LiTaO3, Ni migration by the interstitial mechanism, rhombohedral, charge 0; CCSD(T) embedded in RPA+ (remark: this method missed its lab check); E_mig (within the (0 0 1) plane) 0.68 eV
CaLaBiFeO6 (Pc); r2SCAN; magnitude of m_s(Fe) with SOC 3.73 μ_B; net spin moment with SOC 4.06 μB per formula unit
MgAl2S4 (magnesium thioaluminate) (R-3m), Be on the Al site; r2SCAN+rVV10 with HSE06 band edges (remark: further charges may be stable); luminescence band width at 300 K for capture of an electron by the defect with charge 0 0.44 eV
columbite-type MgV2O6 (Pbcn), (100) surface, ending in O over V, from the bulk band edges; r2SCAN; ionisation energy 8.14 eV
T′-La2PdO4 (I4/mmm), (103) surface, ending in half a plane of O over O and La; r2SCAN; surface relaxation Δz of the outer O atoms (relative to the slab center, outward positive) -0.37 Å
KPdPS4(112) (P42/mnm), half a layer of P termination above S, from the bulk band edges; HSE06; CBM depth below vacuum 3.52 eV
Ag2HgSiS4(110) (I-42m), half a layer of Ag termination above S; r2SCAN; surface energy γ 0.38 J/m²
WMo3 (Fm-3m), neutral vacant Mo site, 4b position, fractional coordinates (0.5, 0.5, 0.5), molybdenum-rich conditions; r2SCAN; formation enthalpy 3.13 eV
ceria (CeO2) (Fm-3m), Cr at an interstitial site; r2SCAN with HSE06 band edges (remark: further charges may be stable); transition level ε(3+/2+) measured from the VBM 2.37 eV; transition level ε(3+/2+) measured down from the CBM 1.14 eV
VRhAs (Pnma), (100) surface, ending in V over Rh; r2SCAN; work function 3.94 eV
Ni2MnIn (Fm-3m), (100) surface, ending in 2 Ni over MnIn and, on the other side, ending in MnIn over 2 Ni; r2SCAN; avg. surface energy γ_s 1.90 J/m²; tensile surface stress averaged over both faces and all in-plane directions 2.1 N/m
Mn3Pd5(221) (Cmmm), Mn3Pd5 termination above Mn3Pd5; r2SCAN; work function 4.57 eV
cubic perovskite lithium barium fluoride, neutral vacant F site, F-rich conditions; r2SCAN; formation energy without structural relaxation 7.00 eV; Δμ_tot 1 μ_B
Sr3WO6 (R-3), interstitial Sr; r2SCAN with HSE06 band edges (remark: further charges may be stable); transition level ε(2+/1+) measured from the VBM 3.42 eV; transition level ε(2+/1+) measured down from the CBM 1.32 eV
PbSnTe2(01-18) (R3m), Pb termination above Te, from the bulk band edges; r2SCAN+rVV10; ionisation energy 4.04 eV
wurtzite zinc oxide, Br hopping between interstitial positions, +1 charge state; r2SCAN (remark: In r2SCAN a form with the displaced host atom further from the guest, or the host further rearranged, lies up to 0.2 eV below the lowest compact form); E_mig within the (0 0 1) plane 0.54 eV; E_m (3D, upper bound) 0.61 eV